[PBE0] K2NaScF6 (P4/mmm), P4/mmm order with 67% unlike pairs: theoretical electronic band gap = 8.11 eV
[DFT-HSE06] gamma-silver(I) iodide, initialized as B3 (zinc blende): theoretical electronic band gap = 2.05 eV; vs observed: band gap = 2.91 eV (γ (zincblende), liquid-helium temperature where available)
[PW91] Cd4SSeTe2 (Pm, monoclinic), at a pressure of 1 GPa: theoretical electronic band gap = 0.33 eV
[HSE03] LaYGeI2, sheet: theoretical electronic band gap = 0.50 eV
[DFT-PBE] WTiBi2O8 (C2, monoclinic): theoretical electronic band gap = 2.14 eV
[rev-vdW-DF2] 3R-tungsten diselenide: theoretical electronic band gap = 0.97 eV; vs observed: WSe2 (2H): band gap = 1.2 eV (indirect, bulk)
[vdW-DF-cx] Hf3Nb3C4 (P3m1), at 12 GPa: theoretical electronic band gap = 0.00 eV
[B3LYP] GaSbN2 (P3m1, trigonal), at a pressure of 0.5 GPa: theoretical electronic band gap = 0.89 eV